Relaxed structures from a DFT study of Cl at the coincidence interface of Mo(110) with β-Si3N4(0001)

They can include metastable forms and reference structures, such as a clean host or a free molecule. Learned potentials proposed many of the starting structures, and made any amorphous part.

A slab (ClMo90N64Si48, net moment 0.8 μB), relaxed in r2SCAN with the first 43 atoms held:
203
Lattice="0 7.7175 0 -13.6428 0 0 0 0 36.51" pbc="T T F"
N -2.222 1.028 15.489
N -11.529 1.501 15.456
N -6.637 1.457 15.515
Si -1.19 2.458 15.539
N -9.056 4.964 15.523
N -4.761 5.199 15.489
N -13.46 5.405 15.544
Si -8.401 1.648 15.637
Si -4.013 3.615 15.604
N -2.261 3.849 15.639
Si -1.586 5.47 15.646
Si -10.848 7.625 15.613
Si -7.99 6.339 15.655
N -9.079 0.025 15.752
Si -12.052 2.371 16.849
Si -2.784 0.249 16.934
Si -5.623 1.343 16.92
N -0.108 2.521 16.851
Si -5.175 6.053 16.932
N -4.514 7.683 16.855
N -8.998 2.539 17.006
N -4.45 2.666 16.996
N -11.335 4.028 17.02
Si -9.538 4.213 17.011
Si -12.49 5.491 16.966
N -6.906 6.341 17.044
N -11.491 6.929 17.059
N -2.11 6.243 17.164
Mo -10.009 7.399 18.808
Mo -0.08 2.378 18.908
Mo -10.734 2.497 18.911
Mo -8.019 2.453 18.875
Mo -2.741 2.455 18.899
Mo -0.84 5.131 18.929
Mo -3.559 5.167 18.913
Mo -12.633 7.645 18.93
Mo -7.268 7.608 18.887
Mo -5.392 2.706 18.978
Mo -6.336 5.132 18.998
Mo -1.684 7.586 19.049
Mo -4.545 7.692 19.109
Mo -11.815 4.852 19.179
Mo -9.018 5.067 19.243
Cl -0.181 2.696 5.133
N -9.09 0.011 6.717
N -2.333 4.247 6.68
N -2.012 7.579 6.765
N -11.491 1.437 6.925
N -6.649 1.47 6.906
Si -0.729 3.564 6.874
N -9.16 4.928 6.915
N -4.937 5.284 6.886
Si -3.956 4.033 7.122
N -0.062 5.181 7.113
Si -1.666 5.912 7.079
Si -10.785 0.026 7.151
Si -8.23 1.476 7.151
Si -8.283 6.246 7.154
Si -5.612 1.478 8.229
Si -12.117 2.264 8.244
N -4.621 0.036 8.259
Si -2.877 0.048 8.281
N -0.243 2.579 8.252
N -4.423 2.831 8.288
N -11.422 3.886 8.273
Si -9.662 4.07 8.269
Si -12.483 5.272 8.348
Si -5.352 6.133 8.252
N -8.934 2.445 8.373
N -7.115 6.368 8.389
N -11.384 6.678 8.362
N -2.244 6.207 8.668
N -2.285 1 9.687
Si -1.248 2.415 9.686
N -9.13 0.026 9.778
N -11.685 1.419 9.763
N -6.592 1.518 9.767
Si -8.358 1.643 9.829
Si -4.045 3.685 9.794
N -2.281 3.826 9.808
N -9.133 4.879 9.794
N -4.873 5.253 9.765
Si -8.093 6.299 9.846
Si -10.906 7.566 9.829
N -13.416 5.343 9.859
Si -1.536 5.405 9.95
N -4.566 0.002 11.197
Si -2.799 0.187 11.172
Si -5.606 1.429 11.196
Si -12.144 2.279 11.186
N -0.262 2.416 11.17
N -4.539 2.83 11.23
N -11.399 3.879 11.246
Si -9.64 4.066 11.235
Si -5.303 6.114 11.201
N -8.873 2.475 11.265
Si -12.427 5.304 11.271
N -7.076 6.308 11.262
N -2.048 6.311 11.338
N -11.368 6.717 11.276
N -2.288 1.03 12.627
N -11.617 1.443 12.635
Si -1.235 2.445 12.623
N -9.092 0.03 12.738
N -6.601 1.462 12.654
Si -8.363 1.636 12.707
Si -4.033 3.669 12.676
N -2.274 3.865 12.707
N -9.108 4.91 12.679
N -13.424 5.341 12.716
N -4.818 5.252 12.65
Si -8.05 6.322 12.719
Si -10.85 7.576 12.705
Si -1.556 5.471 12.757
Si -12.107 2.322 14.044
N -4.564 0 14.113
Si -2.803 0.194 14.068
Si -5.608 1.425 14.083
N -0.227 2.449 14.061
N -4.525 2.81 14.121
Si -9.606 4.085 14.125
Si -12.42 5.35 14.13
Si -5.284 6.103 14.088
N -8.862 2.482 14.153
N -11.38 3.929 14.156
N -7.044 6.315 14.157
N -2.077 6.31 14.188
N -11.356 6.756 14.169
Mo -11.74 1.158 21.086
Mo -9.004 1.202 21.111
Mo -1.757 3.777 21.105
Mo -13.567 6.319 21.148
Mo -6.294 1.242 21.184
Mo -3.561 1.246 21.162
Mo -0.846 1.195 21.209
Mo -12.668 3.711 21.195
Mo -7.188 3.771 21.233
Mo -4.473 3.814 21.184
Mo -10.84 6.347 21.191
Mo -2.66 6.339 21.179
Mo -8.093 6.414 21.231
Mo -5.403 6.361 21.187
Mo -9.901 3.726 21.252
Mo -13.571 2.467 23.394
Mo -10.838 2.47 23.404
Mo -8.105 2.482 23.422
Mo -5.37 2.495 23.408
Mo -2.654 2.5 23.402
Mo -11.757 5.057 23.41
Mo -9.027 5.066 23.431
Mo -6.297 5.061 23.419
Mo -3.563 5.069 23.401
Mo -0.834 5.053 23.394
Mo -12.653 7.621 23.407
Mo -9.941 7.638 23.399
Mo -7.203 7.644 23.4
Mo -4.471 7.642 23.413
Mo -1.745 7.634 23.392
Mo -11.751 1.199 25.629
Mo -9.02 1.203 25.642
Mo -6.291 1.209 25.641
Mo -3.559 1.207 25.63
Mo -0.833 1.204 25.624
Mo -12.658 3.773 25.632
Mo -9.931 3.773 25.634
Mo -7.199 3.778 25.643
Mo -4.47 3.781 25.641
Mo -1.742 3.775 25.627
Mo -13.57 6.347 25.63
Mo -10.84 6.349 25.643
Mo -2.65 6.349 25.633
Mo -8.112 6.353 25.645
Mo -5.38 6.358 25.639
Mo -13.568 2.489 27.871
Mo -10.84 2.493 27.879
Mo -8.113 2.492 27.88
Mo -5.378 2.49 27.879
Mo -2.65 2.489 27.873
Mo -11.751 5.062 27.874
Mo -9.019 5.067 27.883
Mo -6.29 5.063 27.88
Mo -3.561 5.063 27.875
Mo -0.833 5.063 27.875
Mo -12.66 7.637 27.875
Mo -9.933 7.636 27.878
Mo -7.201 7.638 27.881
Mo -4.472 7.634 27.878
Mo -1.744 7.635 27.874
Mo -11.753 1.206 30.004
Mo -9.022 1.208 30.006
Mo -6.29 1.204 30.003
Mo -3.558 1.207 30.005
Mo -0.833 1.207 30.004
Mo -12.657 3.779 30.005
Mo -9.933 3.777 30.005
Mo -7.198 3.779 30.004
Mo -4.466 3.779 30.003
Mo -1.739 3.779 30
Mo -13.569 6.35 30.002
Mo -8.113 6.349 30.005
Mo -10.84 6.353 30.007
Mo -5.38 6.351 30.004
Mo -2.651 6.353 30.001
